## interstitial O near the a-ZrO2/a-Al2O3 interface, 4.9 Å into the amorphous Al2O3 from interface 1, bonded to 2 Al + 1 O at charge +2, bonded to 4 Al at charge -2
DFT-HSE06 results
remark: one site in one model; includes a wider rearrangement of the stack; this method missed its lab check
Et − Ev (0/-2), a-ZrO2: 1.97 eV
trap level (0/-2) below EC of a-ZrO2: 3.10 eV
Et − Ev (0/-2), a-Al2O3: 1.85 eV
trap level (0/-2) below EC of a-Al2O3: 3.59 eV